| Compound | Case | Method | Remark | out-of-plane IR intensity per cell [km/mol] |
|---|---|---|---|---|
| Q³ α-cristobalite SiO₂(101) surface (4.9 SiOH nm⁻²) | band of the Si-O stretch of O bonded to Hf and Si (mixed with the Hf-O stretch of O bonded to Hf and Si; one mode per cell) at the reacting site after the step O-H* + HfCp(NMe2)3 → O-Hf(C5H5)(NMe2)2* + HNMe2, computational cell 1.6 nm² in area | DFT (PBEsol) | not checked against measurements; the product may have lower forms | 140 |
| clean (0001) surface of ruthenium | band of the antisymmetric Ru-N stretch of NH2 bonded to two Ru (2 modes per cell) at the reacting site after the step N2H4 → NH2* + NH2* (N2H4 dissociates at its N-N bond), computational cell 1.0 nm² in area | DFT (PBEsol) | not checked against measurements; the product may have lower forms | 0.0 |